clean InP(111)A-2×2, reaction In(CH3)3(g) → In(CH3)2* + CH3* (dissociative adsorption; In(CH3)2 goes to the P atom and CH3 to the In atom) at two bonded surface atoms (bare In and bare P), 1.80 nm² cell; r2SCAN+rVV10; zero-point correction to the adsorption energy before reaction 0.02 eV; zero-point correction to the reaction energy (from the separated reactants to the product) 0.05 eV
non-crystalline Si2N2O with functional groups at areal densities of 1.7 nm⁻² (NH2), 3.4 nm⁻² (OH) and 3.4 nm⁻² (NH), etch step (*NH)2(*O)SiF + HCl(g) → (*NH)(*O)SiClF + *NH2 (HCl breaking the Si-N back bond), Si center with initial d(Si–F) = 1.59 Å, d(Si–O) = 1.64 Å and d(Si–N) = 1.69, 1.71 Å, breaking the 1.71 Å bond, cell area 1.18 nm²; r2SCAN+rVV10 (remark: a proton is already shared or passed in the adsorbed state; one patch of a glass that a learned potential made; one site of one small amorphous model; the surface is metastable, as it has a lower form); zero-point correction to the adsorption energy before reaction 0.13 eV
clean (100) surface of MgO, ligand transfer O* + PCl3 → O-PCl2* + Cl*, which hands Cl to a top Mg atom (originally bonded to 5 O), 1.41 nm^2 surface supercell; r2SCAN+rVV10; zero-point correction to the adsorption energy before reaction 0.02 eV; zero-point correction to the reaction energy (from the separated reactants to the product) 0.04 eV
otherwise clean GaP(110), reaction PH3(g) + Cl* → PH2* + HCl(g) (exchange with a surface group; the molecule's H atom bonds to the surface group's Cl atom, and the rest of the molecule stays on the surface) at a surface Ga atom, adsorbate on an adjacent P: H, cell area: 1.25 nm²; r2SCAN+rVV10; zero-point correction to the adsorption energy before reaction 0.09 eV; zero-point correction to the reaction energy (from the separated reactants to the separated products) -0.03 eV
H-passivated Si(100)-(2×1), each dimer atom bonded to one H, reaction Si-H* + Cu(acac)2 → Si-Cu(acac)* + Hacac (ligand exchange on a hydrogen-ended surface), periodic surface cell, 1.18 nm²; r2SCAN+rVV10; zero-point correction to the adsorption energy before reaction -0.01 eV; zero-point correction to the reaction energy (from the separated reactants to the separated products) 0.08 eV
hydroxylated bixbyite In2O3(111), with 3.4 bridging OH per nm², reaction O-H* + AlCl3 → O-AlCl2* + HCl (first ligand exchange), 1.78 nm² cell; r2SCAN+rVV10; zero-point correction to the adsorption energy before reaction 0.04 eV; zero-point correction to the reaction energy (from the separated reactants to the separated products) -0.06 eV
fluorinated alpha-Al2O3(0001), 10.2 F/nm², ligand transfer F* + BBr3 → Br* + BFBr2, which hands Br to a top Al atom (originally bonded to 2 O and 2 F), 1.37 nm^2 surface supercell; r2SCAN+rVV10 (remark: the starting site has a lower form); zero-point correction to the adsorption energy before reaction 0.01 eV; zero-point correction to the reaction energy (from the separated reactants to the separated products) 0.01 eV
bare GaN(11-20), reaction Zn(C2H5)2(g) → ZnC2H5* + C2H5* (dissociative adsorption; ZnC2H5 goes to the N atom and C2H5 to the Ga atom) at two bonded surface atoms (bare Ga and bare N), slab area 1.14 nm² per cell; r2SCAN+rVV10; zero-point correction to the adsorption energy before reaction 0.01 eV; zero-point correction to the reaction energy (from the separated reactants to the product) 0.03 eV
clean Si0.5Ge0.5(100) p(2×2) with asymmetric dimers, etch step SOCl2(g) → Cl (on 1 Si) + SOCl (on 1 Ge) (SOCl2 breaking its S-Cl bond), supercell cross-section 1.22 nm²; r2SCAN+rVV10 (remark: one random arrangement of the alloy); zero-point correction to the adsorption energy before reaction 0.02 eV; zero-point correction to the reaction energy (from the separated reactants to the product) 0.02 eV
α-cristobalite SiO2(101) with a single-silanol density of 4.9 nm⁻², reaction Sn-O-H* + ZrCl4 → Sn-O-ZrCl3* + HCl (next cycle's ligand exchange; following O-H* + SnCl4 → O-SnCl3* + HCl and then O-SnCl3* + H2O → O-SnCl2(OH)* + HCl and then O-SnCl2(OH)* + H2O → O-SnCl(OH)2* + HCl and then O-SnCl(OH)2* + H2O → O-Sn(OH)3* + HCl; the grafted Sn is bonded to one O and one OH of the surface), slab area 1.63 nm² per cell; r2SCAN+rVV10 (remark: includes a rearrangement of the surface; the starting surface has a lower form); zero-point correction to the adsorption energy before reaction 0.04 eV
hydrogen-covered (111) surface of silicon, reaction Cl(g) + H* → HCl(g) (abstraction by a radical) at a surface Si atom, slab area 1.15 nm² per cell; r2SCAN+rVV10 (remark: other bonds change too; the surface has already gained unpaired spins); zero-point correction to the adsorption energy before reaction 0.02 eV
β-Si3N4(0001) with surface group densities of 6.0 nm⁻² for NH2 and 6.0 nm⁻² for NH, etch step (*N)2TiF2 + HCl(g) → (*N)TiClF2 + *NH (HCl breaking the Ti-N back bond; once the site has reacted with 1 HF; Ti in place of the reacting Si atom; the site also has a dative bond to *NH2), supercell cross-section 1.50 nm²; r2SCAN+rVV10 (remark: a lower adsorbed state, with the proton already passed, may exist); zero-point correction to the adsorption energy before reaction 0.05 eV
bare AlN(10-10), etch step *AlBr + HBr(g) → *AlBr-Br + H (on 1 N), where Br is shared with Al (HBr splitting its H-Br bond; once the site has reacted with 1 HBr), 0.93 nm² cell; r2SCAN+rVV10; zero-point correction to the adsorption energy before reaction 0.01 eV
Ni(111) clean surface, reaction SiMe3(NMe2) → SiMe3* + NMe2* (dissociative adsorption), periodic surface cell, 0.83 nm²; r2SCAN+rVV10; zero-point correction to the adsorption energy before reaction -0.02 eV